DFT results

Q: What does r2SCAN meta-GGA give for a neutral oxygen-site vacancy (next to 2 In and 1 W) in InGaWO₆ (P4̄2₁m, No. 113) (calculated in a cell of 36 atoms)?
A: The average outward displacement of the defect's nearest neighbors is -0.196 Å and the largest host-atom relaxation distance is 0.725 Å.

Task: estimate the GGA-PBEsol result for substitutional europium on the potassium site in rhombohedral potassium niobate (R3m, No. 160) (site fraction 1/9).
Answer: cell length a 5.639 Å, c 6.905 Å, average distance from the impurity site to the 12 nearest atoms 2.747 Å and volume change per atom -1.282 %

Q: What does LDA (VWN) give for a two-dimensional structure of ZnMoF₆ (C2/m, No. 12) (2 monolayers)?
A: The computed bandgap is 0.00 eV.

Task: estimate the HSE06 hybrid DFT result for KTlCu2Cl4 (I222).
Answer: computed bandgap 4.03 eV

Q: What does HSE06 hybrid DFT give for Hf₂Zr₄GaSb₂ (Amm2, No. 38)?
A: The computed bandgap is 0.00 eV.

Task: estimate the DFT-LDA result for substitutional aluminum on the gallium site in alpha-silver gallium oxide (site fraction 1/13) (remark: doubtful: it includes the strain energy of another functional's geometry).
Answer: ΔE_sub -3.05 eV

Task: estimate the PET-MAD-S 1.6 (machine-learned potential) result for TaNbMo10 (C2/m).
Answer: S-wave velocity of the polycrystalline material 2.901 km/s and elastic Debye temperature θ_D 381.4 K

Q: What does WC give for the (110) surface of SrCu3Ge2 (C2/m) (11.6 Å film)?
A: The mean density of states in a window of roughly ±0.2 eV centred on E_F is 0.472 states/eV per atom.